| compound | symmetry | theory | remark | enthalpy of mixing ΔH_mix from the Pnma end members SrZrO3 and CaZrO3 [meV/atom] |
|---|---|---|---|---|
| SrCaZr2O6 | Pmn21 | rSCAN | doubtful: it includes the strain energy of another functional's geometry | 8.363 |